Simulation summary

crystal; symmetry; theory; result
TiMnRhGe; F4̄3m; optB88-vdW; formation energy -0.56 eV/atom
PbSiGe₆; I4̄; r2SCAN+SOC; density of states within about 0.2 eV of the Fermi level 0.012 states/eV per atom